Simulation summary

Silicon-site boron in monoclinic lanthanum monosilicate (1/4 substitution) was studied in DFT (PBEsol), where its net spin moment of the cell equals 1 μB and its largest spin moment on one atom equals 0.392 μB. Within PBEsol+SOC, silicon-site gold in silicon(IV) oxide (P6₃22) (1/12 substitution) (remark: doubtful: the moment doesn't fit the electron count, so bands are partly filled on this k-mesh) is found to have a net spin moment of the cell of 2.678 μB, a largest spin moment on one atom of 0.908 μB and a largest orbital moment on one atom, in size of 0.355 μB. Within HSE03, vanadium-site tantalum (6-fold site) in hafnium niobium vanadium oxide HfNbV₂O₈ (Cm) (1/6 substitution) is found to have a net spin moment of the cell of 9 μB and a largest spin moment on one atom of 1.648 μB. Within r2SCAN meta-GGA, Na substituting for Ca in CaO2 (C2/c) (1 in 18) is found to have a net spin moment of the cell of 1 μB and a largest spin moment on one atom of 0.099 μB.